DFT results

WC run on Cs3NaTe4 in Immm, (100) surface, 8.6 Å film finished: E_vac − EF = 2.71 eV
HSE12 run on TaRu₂Ge, film, in (100) orientation,, thickness: approx. 8 Å, indexing: ordered cell, substitution: Cu for outermost Ru finished: electronic DOS in a window of about ±0.2 eV centered on the Fermi energy = 0.297 states/eV per atom
HISS run on Y3IrPd2Al3 in P-62m, (10-10) surface, 12.1 Å film finished: calculated band gap = 0.00 eV
DFT-PBEsol run on Ni₃AgSn₂Sb in Cm, #8 finished: enthalpy of formation = -0.15 eV/atom
DFT-r2SCAN run on MgCd3Ti4N8 in P1 finished: enthalpy of formation = -1.05 eV/atom
DFT-r2SCAN run on Nb₄VC₂N₃ in Amm2, #38, point defect Va_Nb× (site 2 of 4), 50-atom host supercell finished: avg. 1NN radial relaxation around the defect (+ outward, − inward) = 0.134 Å, maximum displacement of a host atom from its unrelaxed position = 0.156 Å
r2SCAN-L run on Ta₃W₂N₅ in Amm2, #38 finished: electronic DOS in a window of about ±0.4 eV centered on the Fermi energy = 0.358 states/eV per atom
DFT-PBEsol run on In₂Sn in C2/m, #12 finished: enthalpy of formation = 0.00 eV/atom
DFT-PBEsol run on WAu in Pm3̄m, #221, (110) surface plane, thickness t = 18.1 Å finished: electronic DOS in a window of about ±0.2 eV centered on the Fermi energy = 1.036 states/eV per atom
DFT-r2SCAN run on Co₅NiGa₆ in Cmmm, #65, (010) surface plane, thickness t = 12.0 Å (remark: doubtful) finished: electronic DOS in a window of about ±0.2 eV centered on the Fermi energy = 0.405 states/eV per atom, DOS spin polarization near EF = -5.57 %, max. atomic spin moment ms = 1.203 μ_B
CAM-B3LYP run on Hf₂Ge₃SiN₈ in Cm, #8, point defect In_Ge (3-fold site), 1/6 substitution (remark: doubtful: the moment doesn't fit the electron count, so bands are partly filled on this k-mesh) finished: calculated largest gap near EF = 2.860 eV, calculated energy gap between occupied and unoccupied states = 0.000 eV, M_tot per cell = 0.778 μ_B, max. atomic spin moment ms = 0.115 μ_B
DFT-PBEsol run on Co4NiCu2 in R-3m, (11-20) surface, 3.7 Å film finished: electronic DOS in a window of about ±0.2 eV centered on the Fermi energy = 1.089 states/eV per atom, DOS spin polarization near EF = -64.31 %, max. atomic spin moment ms = 1.900 μ_B
DFT-PBEsol run on Bi₄MoWO₁₂ in C2, #5 finished: harmonic mean of the directional hole effective masses = 2.925 m_e, enthalpy of mixing ΔH_mix from the Aea2 end members Bi₂WO₆ and Bi₂MoO₆ = 1.399 meV per atom
DFT-HSE06 run on Zn₇S₄Se₃ in Cm, #8, point defect Sᵢ×, 28-atom supercell, referenced to the pure elements finished: ΔEf = 2.07 eV
DFT-PBEsol run on ilmenite-type ZnSnO₃ in R3̄, #148, point defect Ag_Sn, 1/8 substitution finished: calculated energy gap between occupied and unoccupied states = 0.000 eV
r2SCAN+SOC run on Y2Pt5Si2 in P4/mmm, neutral Pt vacancy (next to 2 Si), 36-atom cell finished: electronic DOS in a window of about ±0.4 eV centered on the Fermi energy = 0.362 states/eV per atom
r2SCAN-L run on CaMgP₂Se₆, atomically thin sheet finished: ionization energy = 6.26 eV
DFT-HSE06 run on LiYbCu₂P₂ in P3̄m1, #164, (101̄0) surface plane, thickness t = 13.6 Å (remark: doubtful: it includes the strain energy of another functional's geometry) finished: E_surf = 1.48 J/m²
vdW-DF-cx run on Au₄Cu in I4/m, #87 (remark: doubtful: it includes the strain energy of another functional's geometry) finished: enthalpy of formation = 0.01 eV/atom
r2SCAN+SOC run on La₂Rh₄AlGe₃ in P4̄m2, #115, point defect v_Al×, 40-atom host supercell finished: electronic DOS in a window of about ±0.4 eV centered on the Fermi energy = 0.592 states/eV per atom
DFT-HSE06 run on AgInSn2 in P4/mmm, (110) surface, 4.7 Å film finished: calculated band gap = 0.00 eV
DFT-HSE06 run on Ca₃MgO₄ in Cmmm, #65, point defect Ga_Mg, 1/4 substitution finished: calculated largest gap near EF = 2.522 eV, calculated energy gap between occupied and unoccupied states = 1.275 eV, M_tot per cell = 1 μ_B, max. atomic spin moment ms = 0.384 μ_B
DFT-PBEsol run on CaGa4 in I4/mmm finished: electronic DOS in a window of about ±0.2 eV centered on the Fermi energy = 0.205 states/eV per atom
PET-MAD-S 1.6 (machine-learned potential) run on Sc₃InN₄ in C2/c, #15 finished: volume per atom = 11.7 Å3/atom
DFT-r2SCAN run on MgRh4Ge6 in I-42m, (001) surface, 13.6 Å film finished: average distance from each atom to its closest neighbor = 2.455 Å, film thickness measured between the outermost atomic centers = 12.89 Å, minimum atomic pair distance r_min = 2.347 Å
BEEF-vdW run on K₂IrO₄ in C2/m, #12 (remark: doubtful: it includes the strain energy of another functional's geometry) finished: enthalpy of formation = -1.16 eV/atom
DFT (LDA) run on Cs₂Cd₂OSe₂ in C2/m, #12 finished: harmonic mean of the directional hole effective masses = 0.597 m_e
DFT-r2SCAN run on SrPt₂ZnIn in I4̄m2, #119, point defect Cd_Zn, 1/5 substitution finished: electronic DOS in a window of about ±0.4 eV centered on the Fermi energy = 0.413 states/eV per atom
SOGGA run on SrPb₂Te₃ in P3̄m1, #164 finished: elastic constant C13 = 34.42 GPa, elastic constant C33 = 61.53 GPa, elastic constant C44 = 40.07 GPa, Poisson's ratio from the Hill-averaged bulk and shear moduli = 0.265, aggregate compressional wave velocity VP = 3.212 km s⁻¹, transverse acoustic velocity vT in polycrystalline form = 1.815 km s⁻¹
DFT-r2SCAN run on SrBiSe₂F, point defect Ge_Bi in a sheet, 1/4 substitution (remark: doubtful: the cells may differ in a second way, such as a distortion that only some of them made, so their differences needn't come from the stated change) finished: cell length a = 4.140 Å, z_max − z_min of the atomic positions = 11.68 Å, relative change in area per atom = 0.358 %
DFT-HSE06 run on Mg₂Pd₃Zn in P4/mmm, #123, (110) surface plane, thickness t = 4.2 Å (remark: doubtful: it includes the strain energy of another functional's geometry) finished: E_surf = 1.19 J/m²
HISS+SOC run on LiLa₂TaO₆ in R3̄, #148, (112̄0) surface plane, thickness t = 11.3 Å (remark: doubtful: the cells may differ in a second way, such as a distortion that only some of them made, so their differences needn't come from the stated change) finished: calculated Eg (direct) = 6.072 eV